Simulation summary

crystal; case; method; remark; ⁶⁷Zn Fermi contact parameter a [MHz]; b(⁶⁷Zn) (hyperfine convention A∥ = a + 2b) [MHz]
wurtzite zinc monoxide; vacant O site, charge +1, spin 1/2, about C3v symmetry, nucleus: Zn with 3 O at 1.92 Å, 3.41 Å from the atom with the most spin; r²SCAN on HSE06 geometries; "this charge is never the stable one; the isotropic part lacks core polarization"; 36.0; 4.64